Formula, Case, Method, Remark, Result
"initially bare Si(100), with buckled dimers (p(2×2)), after adsorbing 3.4 HBr per nm²", 1.18 nm² cell, r2SCAN+rVV10, this method missed its lab check on level shifts, valence band maximum of the slab relative to vacuum -5.85 eV; CBM of the slab vs. vacuum -4.46 eV
a-SiO₂ with a free-OH surface coverage of 1.4 groups/nm², "etch step (*O)3SiF + HF(g) → (*O)2SiF2 + *OH (HF breaking the Si-O back bond, with a neighbouring group of the surface as the proton's relay), reacting Si: initial d(Si-F) = 1.58 Å, d(Si-O) = 1.63, 1.63, 1.65 Å, 1.63 Å bond broken, 1.45 nm² supercell", r2SCAN+rVV10, "one patch of a glass that a learned potential made; one site of one small amorphous model; the surface is metastable, as it has a lower form", vacuum-aligned HOMO level of the starting slab -8.04 eV; pre-reaction lowest unoccupied energy level of the slab with respect to vacuum -2.21 eV
"F-Ge(100) surface (2×1, 1 F on each dimer atom)", "etch step (*Ge)GeF3 + HF(g) → *GeH + GeF4(g) (HF breaking the last Ge-Ge back bond; once the site has reacted with 2 F2), cell area 1.28 nm²", r2SCAN+rVV10, "its k-points omit Γ, so the gap may be too wide; may include the relief of strain in an etched pit", "highest occupied orbital energy ε_HOMO of the slab relative to E_vac (post-step, any volatile product removed) -7.30 eV; vacuum-referenced energy of the slab's lowest unoccupied state after reaction and desorption of any volatile product -5.85 eV"
a-HfO₂ (6.7 OH/nm²), "inhibitor layer of methanesulfonic acid (bound by MeSO3H + OH* → CH3SO3* + H2O), grafting density 0.8 molecules/nm², 1.19 nm² simulation cell", r2SCAN+rVV10, one patch of a glass that a learned potential made, highest occupied level of the slab relative to vacuum -5.42 eV; LUMO energy of the slab relative to the vacuum level -1.14 eV
fluorine-passivated Si₀.₅Ge₀.₅(100)-2×1 surface with a single F bonded to every dimer atom, "etch step (*Si)SiF3 → *SiF + SiF2(g) (SiF2 leaving; once the site has reacted with 2 F2), at the Si that starts bonded to F at 1.56, F at 1.58, F at 1.59 and Si at 2.34 Å, whose 1.59 Å bond breaks, whose 2.34 Å bond breaks, 1.22 nm² cell", r2SCAN+rVV10, "its k-points omit Γ, so the gap may be too wide; one random arrangement of the alloy", vacuum-aligned HOMO level of the starting slab -7.15 eV; pre-reaction lowest unoccupied energy level of the slab with respect to vacuum -5.51 eV
amorphous Si₃N₄ surface with 4.3 F/nm² and 4.3 NH/nm², "etch step (*N)SiF3 + H(g) → *NH + SiF3(g) (H• breaking the last Si-N back bond, from the N side; once the site has reacted with 2 HF), at a site with one Si that starts bonded to F at 1.57, F at 1.58, F at 1.58 and N at 1.67 Å, whose 1.67 Å bond breaks, 1.16 nm² cell", r2SCAN+rVV10, "one patch of a glass that a learned potential made; one site of one small amorphous model; the surface is metastable, as it has a lower form", vacuum-aligned HOMO level of the starting slab -6.19 eV; pre-reaction lowest unoccupied energy level of the slab with respect to vacuum -1.97 eV; change Δp in the outward component of the cell's electric dipole moment from the starting surface to the activated complex -0.24 e Å; Hirshfeld charge at the saddle point on the N atom taking part in the reaction -0.27 e
a-Al₂O₃ (7.2 OH/nm²), "inhibitor layer of methanethiol (bound by MeSH + OH* → CH3S* + H2O), grafting density 0.9 molecules/nm², 1.11 nm² simulation cell", r2SCAN+rVV10, one patch of a glass that a learned potential made; the slab has a lower form, highest occupied level of the slab relative to vacuum -5.37 eV; LUMO energy of the slab relative to the vacuum level -2.35 eV
hydroxylated anatase TiO₂(001) at 4.7 terminal OH per 100 Å² after adsorbing 1.6 HCl per 100 Å², 1.28 nm² supercell, HSE06//r2SCAN+rVV10, -, valence band maximum of the slab relative to vacuum -7.95 eV; CBM of the slab vs. vacuum -4.63 eV
"amorphous Si₂N₂O surface with 1.7 NH₂/nm², 3.4 OH/nm² and 3.4 NH/nm²", "etch step (*NH)2(*O)SiF + HCl(g) → (*NH)(*O)SiClF + *NH2 (HCl breaking the Si-N back bond), Si center with initial d(Si–F) = 1.59 Å, d(Si–O) = 1.64 Å and d(Si–N) = 1.69, 1.71 Å, breaking the 1.71 Å bond, cell area 1.18 nm²", r2SCAN+rVV10, "one patch of a glass that a learned potential made; one site of one small amorphous model; the surface is metastable, as it has a lower form", vacuum-aligned HOMO level of the starting slab -5.53 eV; pre-reaction lowest unoccupied energy level of the slab with respect to vacuum -1.09 eV